First-principles data

| crystal | case | functional | remark | result |
|---|---|---|---|---|
| wurtzite AlN containing 50 at.% gallium relative to total cations | cell relaxed to zero stress, single Al₂₄Ga₂₄N₄₈ SQS, lowest-energy polarization inversion path found with no imposed uniformity, 48 f.u. | DFT-PBEsol | not checked against measurements | switching barrier 102.5 meV per formula unit |
| vacancy-compensated 12.5 cation% Al-doped HfO₂ in the polar Pca21 structure (3.12% of O sites vacant, layer-by-layer dopant filling of adjoining cation planes stacked along a) | zero stress, Hf₂₈Al₄O₆₂ supercell, homogeneous switching via Pbcm with O atoms crossing the cation planes | HSE06 on r²SCAN+rVV10 geometries | not checked against measurements | switching barrier 220.0 meV per formula unit |
| polar orthorhombic (Pca21) ZrO2 with Y on 6.25% of the cation sites, Ga on 6.25% of the cation sites and compensating vacancies on 3.12% of the O sites | stress-free, one quasi-random Zr28Y2Ga2O62 cell, lowest unconstrained path found for polarization reversal in 32 formula units | DFT-r2SCAN | not checked against measurements | switching barrier 61.6 meV per formula unit |
| Hf₀.₅Zr₀.₅O₂:(Nb,N) in the polar Pca2₁ phase, 6.25% cation-site Nb and 3.12% anion-site N | 0 GPa, one Hf₁₅Zr₁₅Nb₂O₆₂N₂ quasirandom supercell, spatially uniform +P to −P switching, cross-plane oxygen motion through Pbcm | DFT-r2SCAN | not checked against measurements | switching barrier 156.9 meV per formula unit; energy of the reversed state relative to the start, with the dopants left in place 9.9 meV per formula unit; spontaneous polarization (half the charge switched along c) 68.4 μC/cm² |
| beryllium-doped ZrO₂ in the polar Pca2_1 phase, Be on 6.25% of cation sites with compensating V_O on 3.12% of O sites | 0 GPa, one Zr₃₀Be₂O₆₂ quasirandom supercell, spatially uniform +P to −P switching, cross-plane oxygen motion through Pbcm | DFT-r2SCAN | not checked against measurements | switching barrier 144.7 meV per formula unit; energy of the reversed state relative to the start, with the dopants left in place 15.3 meV per formula unit; spontaneous polarization (half the charge switched along c) 69.1 μC/cm² |
| polar orthorhombic HfO₂ whose cation sites are 6.25% Al and 3.12% Ti, with 1.56% of the O sites vacant to compensate | cell relaxed to zero stress, single Hf₂₉Al₂TiO₆₃ SQS, lowest-energy polarization inversion path found with no imposed uniformity, 32 f.u. | DFT (LDA) | not checked against measurements; the saddle is unconfirmed | switching barrier 35.9 meV per formula unit |
| gadolinium-doped Hf₀.₅Zr₀.₅O₂ in the polar Pca2_1 phase, Gd on 6.25% of cation sites with compensating V_O on 1.56% of O sites | (001) film, -3% biaxial strain, Hf₁₅Zr₁₅Gd₂O₆₃ SQS cell, homogeneous polarization switching via Pbcm with O crossing the cation planes | r²SCAN+rVV10 | not checked against measurements | switching barrier 109.7 meV per formula unit; energy of the reversed state relative to the start, with the dopants left in place 2.4 meV per formula unit; spontaneous polarization (half the charge switched along c) 64.6 μC/cm² |
| polar orthorhombic (Pca21) HfO₂ | (001) film, εxx = εyy = -1%, lowest unconstrained switching pathway found, 32 f.u. switched | HSE06 on r²SCAN+rVV10 geometries | not checked against measurements | switching barrier 38.0 meV per formula unit |